Calculated properties

compound; space group; method; result
HfLi2N2; P-3m1, trigonal; r2SCAN; "r2SCAN-BTE κl ∥ a at 300 K 16.22 W/m-K; lattice thermal conductivity along the b axis at 300 K (BTE, r2SCAN) 16.22 W/m-K; κL along c at 300 K (r2SCAN-BTE) 6.80 W/m-K; r2SCAN BTE mean free path Λ50 at 50% thermal conductivity accumulation at 300 K 35.4 nm; direction-averaged phonon thermal conductivity of the isotopically pure crystal at 300 K from the Boltzmann transport equation with r2SCAN 13.25 W/m-K; relative weight of four-phonon processes in the scattering of heat-conducting phonons at 300 K (r2SCAN Boltzmann transport) 6.7 %"
AuLi3S2; Ibam, orthorhombic; HSE06; net spin moment 0.00 Bohr magnetons per atom